Computed values

[r²SCAN] La2Zn5Sn (Cmcm), r2SCAN structure, axes a < c < b: average Fermi velocity = 4.16 ×10⁵ m/s
[optB88-vdW//rev-vdW-DF2] Ru(Me-amd)2(CO)2 adsorbed on Ru(10-11), Me-amd: N,N'-dimethylacetamidinate (remark: the same calculation in rev-vdW-DF2 missed its lab check on binding energies; some starts fell apart, so it may be short-lived): free energy of adsorption with harmonic vibrational contributions at 200 °C and 10 Pa = -3.22 eV, free energy of adsorption with harmonic vibrational contributions at 300 °C and 10 Pa = -2.79 eV, free energy of adsorption with harmonic vibrational contributions at 400 °C and 10 Pa = -2.36 eV
[ωB97M-V//ωB97X-D3(BJ)] gas-phase dissociation SiBr(NMe2)2⁺ → Si(NMe2)2⁺ + Br (remark: not checked against measurements): dissociation energy (T = 0 K) = 3.92 eV
[B2GP-PLYP-D3(BJ)//ωB97X-D3(BJ)] the gas-phase dissociative ionization e⁻ + AlMe3(NH3) → AlMe3 + NH3⁺ + 2 e⁻ (remark: not checked against measurements): 0 K thermochemical threshold energy = 11.03 eV
[HSE06] interstitial H in amorphous In-Zn oxide (In:Zn = 5:1) (remark: a learned potential made the glass; not checked against measurements): SD over sites of the lowest one-hop proton transfer barrier to another O, charge state +1 = 0.29 eV
[binary-encounter-Bethe (BEB) theory on Hartree-Fock orbitals with an ωB97M-V threshold] gaseous Mg(allyl), name: (allyl)magnesium (remark: not checked against measurements): Maxwellian electron-impact ionization rate coefficient at Te = 2 eV = 1.7e-15 m³/s, Maxwellian electron-impact ionization rate coefficient at Te = 3 eV = 7.8e-15 m³/s, Maxwellian electron-impact ionization rate coefficient at Te = 5 eV = 3e-14 m³/s, Maxwellian electron-impact ionization rate coefficient at Te = 10 eV = 1.1e-13 m³/s
[r²SCAN] Si (Fd-3m), under a constant hydrostatic pressure of 8 GPa, in tension along [100], other stresses relaxed, stress and strain counted from the hydrostatic state: deformation enthalpy at 15% elongation = 196.4 meV atom⁻¹, deformation enthalpy at 17.5% elongation = 266.6 meV atom⁻¹, deformation enthalpy at 20% elongation = 345.9 meV atom⁻¹
[harmonic transition-state theory on RPBE//rev-vdW-DF2] MoCl5(a) → MoCl4(a) + Cl(a) on the Mo(110) surface with a preadsorbed hydrogen density of 10.7 atoms/nm², 1.12 nm² cell (remark: the layer rearranges into a higher form than its reference, and a lower one may exist; an adsorbed state may be short-lived; it may split as it lands; a ligand has nearly left the adsorbed molecule; the saddle has no imaginary mode on a rigid slab; may be too fast, as any rise to the separated fragments isn't counted): log10 of the rate constant of the forward reaction in s⁻¹ at 200 °C = 12.1, log10 of the rate constant of the forward reaction in s⁻¹ at 300 °C = 12.2, log10 of the rate constant of the forward reaction in s⁻¹ at 400 °C = 12.2
[HSE06] tin on the gallium site with added hydrogen near the interface of a-Al2O3 on a-InGa3Zn2O8, 0.7 Å into the amorphous InGa3Zn2O8 from interface 1 (remark: one site in one model; includes a wider rearrangement of the stack; not checked against measurements): binding energy of H relative to interstitial H at 5.5 Å into the amorphous InGa3Zn2O8, positive for bound, EF at the a-InGa3Zn2O8 CBM = 0.26 eV
[scalar-relativistic r2SCAN] isolated neutral Be–Cs atom pair, lowest electronic state found, relative to the separate atoms (remark: not checked against measurements): interatomic potential energy U(r) at r = 0.4 Å = 905.1 eV, interatomic potential energy U(r) at r = 0.45 Å = 679.3 eV, interatomic potential energy U(r) at r = 0.5 Å = 518.2 eV, interatomic potential energy U(r) at r = 0.6 Å = 309.7 eV, interatomic potential energy U(r) at r = 0.7 Å = 192.8 eV, interatomic potential energy U(r) at r = 0.8 Å = 126.3 eV
[HSE06] monoclinic HfO2, substitutional Re on the Hf site, net spin 1 μB at charge -4 and 0 μB at charge -5 (remark: an unsure charge correction; such barriers missed their lab check, and real ones can be far lower): electron capture barrier Eb (classical, CCD, initial charge state q = -4) = 0.01 eV, electron capture barrier from Marcus theory (initial charge state -4) = 0.01 eV
[PBEsol] the Al vacancy on Zr-terminated P6/mmm Zr4Al3(10-10), ideal cut, lowest-energy termination (remark: not checked against measurements; its lowest form is Zr vacancy plus Zr on Al's site): effective formation energy E_f,eff at T = 300 °C, referenced to the stoichiometric bulk = 0.83 eV